First-principles data

the reaction Ru(CH2CHCHCH2)(PhEt)* → Ru(cyclo[C(CHCH3)CHCHCHCHCH])(CH2CHCHCH2)* + H* on Ru(0001) precovered with 7.5 NH per nm² (1.59 nm² cell, PhEt: ethylbenzene) was studied in rev-vdW-DF2, where its d(C–H) at the transition state for the bond being cleaved equals 1.59 Å, its magnitude of the imaginary frequency at the transition state in the rigid-slab approximation equals 892 cm⁻¹, its Q_ads^TS (Bader, net) equals -0.28 e and its ZPE difference between transition state and initial state equals -0.17 eV.